First-principles data

compound & case & theory & remark & thermodynamically stable charge state across the entire band gap of Ge [e] \\
\hline
H_i in the interfacial region of GeO$_2$ on Ge(111) & 1.5 Å into the amorphous GeO2 from interface 1, bonded to 1 O at charge +1, bonded to 1 O at charge -1 & r²SCAN & one site in one model; shallow levels aren't counted & 1 \\
H_i in the interfacial region of HfO$_2$ on Ge(001) & 3.8 Å into the amorphous HfO2 from interface 1, the upper (001) face of Ge against HfO2, bonded to 1 O at charge +1, bonded to 3 Hf at charge -1 & HSE & one site in one model; shallow levels aren't counted; includes a wider rearrangement of the stack; its depth differs with its charge & 1 \\